First-principles data

When the reaction InCl(g) → InCl* (adsorption of a growth species) on 2×2-reconstructed GaP(001) covered with adsorbed hydrogen (one H on each dimer, 1.18 nm² cell) is calculated with r2SCAN+rVV10 (remark: not checked against measurements), the adsorption energy (negative if bound) is -0.86 eV.